DFT results

- BaPbO2S in P4/mmm, No. 123: PBE volume per atom 20.5 Å^3/atom
- Fe6PtCo in P4/mmm, No. 123, -1.5% (110) biaxial strain: PBEsol (remark: doubtful) E_strained − E_unstrained 4.223 meV per atom